Calculated properties

Compound & Symmetry & System & Method & Remark & Result \\
\hline
α-quartz SiO2 & P3221 & C on Si's site next to interstitial Cu, charge +2, C1 symmetry & HSE06 at r²SCAN's lattice & - & mean C–O distance (defect C to 3 O neighbours) 1.279 Å \\
wurtzite AlN with Zn on 12.5% of the cation sites and Zr on 12.5% of the cation sites & - & stress-free, one quasi-random Al36Zn6Zr6N48 cell & DFT-r2SCAN & the same calculation in r2SCAN+rVV10 missed its lab check & k_t² 11.3 % \\
the aqueous cleavage of the Ga-P bond of Ga(OH)2(H2O)-PH2 (a cluster model of GaP) by water & - & 2 further explicit waters, in pure water, hydrolysis & LC-ωPBE-D3(BJ)/SMD//B3LYP-D4 & this method missed its lab check; the metal has fewer neighbors than in many solids, so may react far more easily than its film; the metal may hold too few waters; ωB97M-V's barriers on metals are below measured ones & maximum Gibbs energy rise from the reactants or any minimum to a later transition state at 25 °C 56.0 kJ mol⁻¹; log10 k (Eyring, per bond, k in s⁻¹, 25 °C, pure water) 3.0 \\
Cu & Fm-3m & adsorbed atomic O on the (100) surface, unreconstructed, with the step along [011], on the vicinal (9 -1 1) surface with terraces 11.4 Å wide, one O per 7.6 Å of step, with O at the step, bonded to 2 Cu of the step's edge and 2 Cu of the terrace & DFT-PBEsol & converged only to about 0.04 eV & WF shift vs. the pristine surface 0.06 eV \\
hydroxylated α-Al$_{2}$O$_{3}$(0001) with a bridging OH density of 15.3 nm⁻² & - & band of the O-H stretch of weakly hydrogen-bonded OH bonded to two Al (the lower in wavenumber of 2 such; one mode per cell) at the reacting site after the step O-H* + MoOCl4 → O-MoOCl3* + HCl, cell area 1.4 nm² & rev-vdW-DF2 & not checked against measurements; the product may have lower forms & infrared intensity I$_{⊥}$ (per cell, field perpendicular to the surface plane) 75 km/mol \\
HfN & Fm$\bar{3}$m, no. 225 & H randomly substituted for N, concentration 24% on the nitrogen sublattice, 12.0 per 100 sites overall, frozen ions, orientationally averaged & PBEsol + Kubo-Greenwood & not checked against measurements & ρ$_{0}$ 150 μΩ-cm; ratio of residual resistivity ρ$_{0}$ to defect content 12 μΩ cm per % of sites \\
CdHf$_{2}$ & I4/mmm, no. 139 & cell and coordinates from the r²SCAN meta-GGA & LAK + Boltzmann transport with a constant relaxation time & the same calculation in r2SCAN missed its lab check on Hall coefficients for a constant mean free path; a component's sign depends on the scattering that is assumed & ordinary low-field Hall coefficient R$_{H}$ for B ∥ a at 295 K (negative for electrons) 19.2 ×10⁻¹⁰ m³/C; 295 K low-field ordinary Hall coefficient (B along c, electrons negative, holes positive) 2.29 ×10⁻¹⁰ m³/C; low-field ordinary Hall constant at 295 K, averaged over field directions (positive if hole-like) 13.6 ×10⁻¹⁰ m³/C \\
ferroelectric Pca21-phase Hf$_{0.5}$Zr$_{0.5}$O$_{2}$ with uncompensated V_O (3.12% of O sites) & - & no applied stress, random alloy modelled by one Hf$_{16}$Zr$_{16}$O$_{62}$ SQS, single-domain, axis convention: 1 the longest axis, 3 parallel to P on the fluorite-referenced branch & DFT-HSE06 & not checked against measurements & piezoelectric charge constant d33 -2.8 pm/V; piezoelectric charge constant d31 -3.1 pm/V; piezoelectric charge constant d32 -1.9 pm/V; piezoelectric charge constant d15 -3.1 pm/V; piezoelectric charge constant d24 6.2 pm/V; thin-film piezoelectric coefficient d33,f along c, substrate-clamped -4.29 pm/V \\
HfZrO4 & Cmmm & interstitial Cr, with the pure elements as reservoirs & r²SCAN with HSE06 band edges & a lower state may be missing; not checked against measurements & energy of defect formation with the Fermi level at the gap centre -0.72 eV; energetically most favorable charge state, Fermi level halfway between VBM and CBM 3 e \\
diamond-cubic Ge & Fd$\bar{3}$m, no. 227 & substitutional Te (Te$_\text{Ge}$), q = +2, without phonon-carrier scattering & HSE06 (partly with r²SCAN force constants) + T-matrix and Boltzmann transport & the same calculation in r2SCAN missed its lab check on dopants that give free carriers; from a small supercell, whose images affect the defect strongly & threshold defect concentration (10% decrease in lattice thermal conductivity κ$_{lat}$, 300 K) 2.2e+19 per cm³; threshold defect concentration (50% decrease in lattice thermal conductivity κ$_{lat}$, 300 K) 3.9e+20 per cm³ \\
Sc at the [1$\bar{2}$10](10$\bar{1}$2) STGB in hcp Ru (tilt axis [1$\bar{2}$10], boundary plane (10$\bar{1}$2)) & - & 1 solute atom per 0.69 nm² & DFT-r2SCAN & only its sign was checked against measurements & Rice-Wang strengthening energy per solute atom (positive = strengthening, negative = embrittling), solute left at its as-cleaved site -0.32 eV; change in ideal work of separation per area, solute remaining where cleavage leaves it -0.07 J/m² \\
free-standing (011) slab of monoclinic (P21/c) HfO$_{2}$ with 8 cation layers & - & surface peroxide formed by adding 3 O to each face of the 37 Å² cell & one-shot HSE06 on r²SCAN+rVV10 orbitals and geometries & not checked against measurements & E$_{surf}$ (mean of both faces, relative to the crystal and free O2 at 0 K) 2.61 J/m²; excess energy over the bulk monoclinic (P21/c) polymorph and free O$_{2}$ molecules at 0 K 759.4 meV per cation; energy to add oxygen from O$_{2}$ to the adsorbate-free film as peroxide, per added atom (negative if downhill) 0.773 eV; ΔIP vs. bare film (bulk VBM reference, mean of both surfaces) 1.99 eV \\
Er-doped polar orthorhombic ZrO$_{2}$ (Pca2₁) with Er on 6.25% of cation sites and charge-compensating vacancies on 1.56% of O sites & - & one Zr$_{30}$Er$_{2}$O$_{63}$ quasi-random supercell as a single-domain (111) film, equibiaxial strain of +2%, Voigt axes set with 1 on the long axis and 3 on the polarization vector counted from the fluorite structure & DFT-PBEsol & not checked against measurements & piezoelectric stress coefficient e$_{33}$ -1.28 C/m²; piezoelectric stress coefficient e$_{31}$ -1.92 C/m²; piezoelectric stress coefficient e$_{32}$ -1.93 C/m²; piezoelectric stress coefficient e$_{15}$ -0.29 C/m²; piezoelectric stress coefficient e$_{24}$ 0.83 C/m² \\
Tc–Cs pair (neutral atoms, isolated) & - & lowest-energy electronic solution found, vs. two non-interacting atoms & scalar-relativistic LDA & not checked against measurements & E$_{int}$ at R = 2.4 Å -1.018 eV; E$_{int}$ at R = 2.6 Å -1.240 eV \\
adsorbate-free Ir(111) & - & N atom (in C6H18N3Si; bonded to 2 C and Si, and to Ir of the surface; one of 2 alike) of reacted SiH(NMe2)3 (split into C6H18N3Si (on Ir) and H (on Ir)), at a coverage of 0.98/nm² & r²SCAN ΔSCF on r²SCAN+rVV10 geometries & not checked against measurements; other products may be lower & shift in nitrogen 1s binding energy from that of nitrogen bonded to 2 C and Si in tris(dimethylamino)silane vapour, on adding the work function of the surface without the adsorbate 0.91 eV; initial-state part of the N 1s shift (relative to N bonded to 2 C and Si in gaseous SiH(NMe2)3, after adding the adsorbate-free surface's work function) 3.66 eV; final-state (screening) part of the N 1s shift (relative to N bonded to 2 C and Si in gaseous SiH(NMe2)3, after adding the adsorbate-free surface's work function) -2.75 eV \\
the reaction Ni(tmeda)Cl2* → Ni(tmeda)Cl* + Cl* on Ni/Si-terminated NiSi(111) & - & tmeda: tetramethylethylenediamine & r²SCAN+rVV10//rev-vdW-DF2 & the same calculation in rev-vdW-DF2 missed its lab check; may be bound too weakly, as this method favours another spin; it probably has a faster way to split; further bonds break past the saddle & forward barrier E$_{a}$,fwd, referenced to the adsorbed reactant 0.17 eV; apparent activation barrier, referenced to the gas-phase reactant -2.01 eV \\